Simulation summary

Crystal	Space group	Case	Theory	Remark	Result
PtCoSr2O6	#87	-	MACE-MPA-0 (machine-learned potential)	doubtful: it relaxed to a cell whose proportions differ from the given one's by over 8%; without LO-TO splitting	highest Γ-point phonon frequency 474 cm^-1
Ni2PdPt2Fe2	#12	-	r2SCAN+rVV10	-	magnetization M 1.25 μB per atom
Pd13Te3	#227	substitutional Pb impurity at the Pd site (next to 10 Pd and 4 Te), substitution level 1/26	HISS	-	electronic density of states near the Fermi level (within about 0.4 eV) 0.399 states/eV per atom
La3Ir8In	R3m	Sn substituting for In, 1 in 4	r2SCAN	-	lattice parameter a 5.431 Å; length of lattice vector c 26.37 Å; average distance from the impurity site to the 16 nearest atoms 3.228 Å; volume change per atom 0.337 %
yttrium sesquiselenide (Y2Se3)	#167	(10-11) slab, d_slab = 5.9 Å	PBEsol	-	CBM depth below vacuum 3.87 eV
cesium peroxide (CsO)	#64	(110) slab, d_slab = 13.3 Å	LDA	-	CBM depth below vacuum 1.10 eV
Cd5S2Se2Te	#8	substitutional Sb impurity at the Te site, substitution level 1/4	HSE06	-	substitution energy 1.99 eV
Hg3ZnSe4	I-42m	-	PBEsol	-	cell volume per atom 27.2 Å^3/atom
Ag7Cr	#225	neutral Ag-site vacancy (next to 10 Ag and 2 Cr), 32-atom supercell	r2SCAN+rVV10	-	electronic density of states near the Fermi level (within about 0.4 eV) 0.287 states/eV per atom; electron spin polarization in an energy window around E_F -7.08 %; M_tot per cell 18.46 μB; maximum local spin moment 4.197 μB
ordered MoSe1.5Te0.5	#12	-	HISS+SOC	-	electron effective mass 0.52 m₀
Ti2CaO4	#63	substitutional P impurity at the Ti site, P doping level: 8.33%	HSE06	-	electronic density of states near the Fermi level (within about 0.4 eV) 0.107 states/eV per atom
AgZrHf	#123	-	MS0	-	electronic density of states near the Fermi level (within about 0.2 eV) 0.435 states/eV per atom
(001) Cu2ScSi surface	#63	d_slab = 12.6 Å	HISS	-	computed bandgap 0.00 eV
CuAgCaSi2	-	(100)-oriented film, roughly 8 angstroms thick	HSE06	-	electronic density of states near the Fermi level (within about 0.2 eV) 0.257 states/eV per atom
(010) HgCd2SeTe2 surface	#36	d_slab = 3.9 Å	HSE12	-	valence band maximum below the vacuum level 5.96 eV
(010) Ga2Zn3Ag3 surface	#12	d_slab = 8.5 Å	LDA	doubtful	electronic density of states near the Fermi level (within about 0.2 eV) 0.243 states/eV per atom
Ba2SrFeO6	I4/m	(100) surface, 11.8 Å film	HSE06	doubtful: it includes the strain energy of another functional's geometry	specific surface energy 0.75 J m-2
HgMnCa4O6	#12	-	BLYP+U	doubtful	directionally averaged hole effective mass (harmonic mean) 2.025 m₀
Sr2CaBN3	P4/mmm	-	PET-OMat-S (machine-learned potential)	-	enthalpy of formation -1.02 eV/atom
Pb2SeTe	Pmn21	-	PBEsol	-	enthalpy of formation -0.43 eV/atom
Be3Ba3AsP2H3	#146	-	PBEsol	-	bulk modulus B_0 62 GPa
(010) ordered Sn0.25Ge0.75 surface	#44	13.7 Å thick hydrogen-passivated film	HSE06	-	valence band maximum below the vacuum level 4.45 eV
Ta4InC2As	P-6m2	Si substituting for As, 1 in 4	PBEsol	-	substitution energy 0.27 eV
dihafnium sulfide (Hf2S)	#164	-	PBEsol	-	cell volume per atom 18.8 Å^3/atom